Calculated properties

transition-state theory on optB88-vdW//r2SCAN+rVV10 gives the reaction Ru(EtCp)2 → C14H17Ru* + H* (by C-H scission, on the surface's metal atoms; Ru(EtCp)2 = bis(ethylcyclopentadienyl)ruthenium) at a full inhibitor layer of hexanethiol (bound by HexSH → C6H13S* + ½ H2; 5.6 per nm²) on bare TiN(100) (1.78 nm² cell, gas at 10 Pa) (remark: not checked against measurements; from a constrained structure, not a true saddle; with estimated vibrations) a log10 of the reaction probability per collision (250 °C) of -66.2.

r2SCAN on r2SCAN+rVV10 geometries gives a Cl atom (bonded to 3 W of the surface; one of 3 alike) of reacted SiCl4 (split into ClSi (on W) and 3 × Cl (on W)) on bare W(110) (coverage 0.88 per nm²) (remark: other products may be lower) a Bader charge of Cl (ground state) of -0.62 e, a Bader charge of Cl (with the core hole, counting its charge) of -0.12 e, an adsorbate's gain of Bader electrons with the core hole (which overstates the charge transfer) of 0.60 and a range of the initial-state Cl 2p3/2 shifts over the like atoms (highest less lowest) of 0.09 eV.

r2SCAN+rVV10 gives a vacuum-separated ZrO$_2$ (111) slab containing 8 cation planes and constructed from the non-centrosymmetric orthorhombic structure (space group Pca2_1) (polar axis c, with 1 × (OH⁻ added on the positive face and H⁺ added on the negative face) per 46 Å² cell) (remark: not checked against measurements) a surface stress along the cell's 7.17 Å edge (positive if tensile) of 5.16 N/m, a surface stress perpendicular to the cell's 7.17 Å edge (positive if tensile) of 2.78 N/m and a magnitude of the shear surface stress along the cell's 7.17 Å edge of 0.13 N/m.

r2SCAN gives an O atom (bonded to 3 In and 1 Ga; 2.60 Å from the defect) at an O vacancy holding two H (charge +2; as one H on metal and a hydroxyl; the missing O was bonded to 3 In; nearest metals In at 1.8 Å, In at 2.2 Å, In at 2.3 Å, In at 3.7 Å and In at 3.7 Å) in a-InGaO (In:Ga = 3:1) (remark: such values missed their lab check; a learned potential made the glass) a quadrupole coupling C_Q of ¹⁷O of -1.52 MHz and a field-gradient asymmetry η of 0.41.

rev-vdW-DF2//r2SCAN+rVV10 predicts that the reaction O-H* + MoO2Cl2 → O-MoO2Cl* + HCl (first ligand exchange) on AlN(10$\bar{1}$0) with adsorbed OH (one per top Al) and H (one per top N) (0.93 nm² cell) (remark: not checked against measurements) has an adsorption energy before reaction (negative if bound) of -1.28 eV, a reaction energy (from the separated reactants to the separated products) of -0.33 eV, a reaction energy (from the separated reactants to the separated products, at the best site found) of -0.39 eV, a reaction energy (from the separated reactants to the adsorbed products, before desorption) of -0.57 eV and a desorption energy of the gaseous product of 0.25 eV.

r2SCAN+rVV10 predicts that the reaction BH2* + H* → BH* + H2(g) (elimination from an adsorbed fragment; the group's H leaves with the other site's H) at the two atoms of one dimer (Ge-BH2 and Ge-H) on otherwise H-passivated Si(001)-2×1 surface (2.36 nm² cell) (remark: not checked against measurements; other bonds change too; the surface rearranged as it relaxed) has a desorption energy of the gaseous product of 0.02 eV.

HSE06 + Boltzmann transport with a constant relaxation time gives La$_6$Ge$_3$I$_5$ (space group C2/m) (r2SCAN structure, axes b < c < a) (remark: the same calculation in r2SCAN missed its lab check on Hall coefficients for a constant mean free path; without dispersion, so weakly bound layers or chains may lie too far apart; so anisotropic that a polycrystal's value can lie far from the mean) an ordinary weak-field Hall coefficient at 295 K (negative if electron-like) (averaged over directions) of -24.0 ×10⁻¹⁰ m³/C.

r2SCAN-D4//ωB97X-D3(BJ) predicts that F⁻ formation from gaseous ZrHF by electron-induced ion-pair dissociation, leaving ZrH⁺ (remark: not checked against measurements) has a thermochemical threshold energy at 0 K of 10.20 eV.

ωB97M(2)//PBE0-D3(BJ) predicts that the gas-phase reaction Si(CH3)3(OC(CF3)(CHC(CF3)(O))) → Si(CH3)3(OH) + CF3CCC(CF3)O (remark: not checked against measurements) has a reaction enthalpy at 298 K of 178.2 kJ/mol.

HSE06 predicts that tin incorporated on the hafnium sublattice (Sn$_\text{Hf}$) in monoclinic hafnia (space group P2$_1$/c) (charge -1, spin 1/2, about C1 symmetry, nucleus: Hf with 7 O at 2.06 to 2.23 Å, 4.0 Å from the atom with the most spin, mean of 2 alike) (remark: this charge is never the stable one; the isotropic part lacks core polarization) has a principal ¹⁷⁷Hf hyperfine value (smallest in size) of 6.01 MHz, a principal ¹⁷⁷Hf hyperfine value (middle in size) of 6.46 MHz and a principal ¹⁷⁷Hf hyperfine value (largest in size) of 8.48 MHz.

scalar-relativistic r2SCAN predicts that an isolated pair of neutral Cl and Pd atoms (lowest electronic state found, spin-unrestricted) has an expectation value of S² (0.6 Å apart) of 0.75, an expectation value of S² (0.7 Å apart) of 0.75, an expectation value of S² (0.8 Å apart) of 0.76, an expectation value of S² (0.9 Å apart) of 0.76, an expectation value of S² (1 Å apart) of 0.76 and an expectation value of S² (1.1 Å apart) of 0.76.

r2SCAN-D4/SMD//B3LYP-D4 gives H$_3$O⁺-promoted hydrolysis of the Si–Cl bond of SiCl(OH)$_2$-Cl in aqueous acid (3 further explicit waters, etchant at 1 mol/L, associative path) (remark: this method missed its lab check; the change with temperature is unreliable; probably too high, as the hydronium must stay beside the bond) a log10 of the Eyring rate per bond in s⁻¹ (80 °C, 1 mol/L of etchant) of 1.1 and a log10 of the Eyring rate per bond in s⁻¹ (160 °C, 1 mol/L of etchant) of 1.5.

HSE06 on r2SCAN geometries predicts that a Ga atom (neighbours O at 1.81, 1.84 and 1.85 Å; H at 1.66 Å; nearest metal Zn at 2.98 Å; 1.66 Å from the defect) at an O vacancy holding one H (charge +1; as H on metal; the missing O was bonded to 1 Ga and 2 Zn; nearest metals Ga at 1.8 Å, Zn at 2.0 Å, Zn at 2.5 Å, Zn at 3.5 Å and Zn at 3.7 Å) in amorphous InGaZnO_x (In/Ga/Zn molar ratio 1/1/2) (remark: such values missed their lab check; a learned potential made the glass) has a quadrupole coupling C_Q of ⁷¹Ga of -12.8 MHz and a field-gradient asymmetry η of 0.62.

r2SCAN+rVV10 predicts that Lu-doped wurtzite AlN with Lu on 16.7% of cation sites ((0001) film at +1% biaxial strain, one quasi-random Al40Lu8N48 cell) (remark: this method missed its lab check) has an optical permittivity perpendicular to c of 4.65 and an optical permittivity along c of 4.82.

optB88-vdW//rev-vdW-DF2 gives the elementary step ZnCl$_2$* → ZnCl* + Cl* on Zn-covered Rh(111) with 11.9 preadsorbed Zn atoms per nm² (1.01 nm² cell) (remark: this method puts whole depositions too far uphill; the surface itself rearranges; an adsorbed state may be short-lived; the layer rearranges into a higher form than its reference, and a lower one may exist) a reaction energy (each species adsorbed separately) of -0.16 eV.

r2SCAN gives nitrogen at an interstitial site (N$_\text{i}$) in Al$_2$Y (space group Fd$\bar{3}$m) a relaxation volume (192-site supercell) of 9.0 Å³, a distance from the defect atom to the nearest Al atom of 1.87 Å and a Bader charge of the N defect atom of -2.26 e.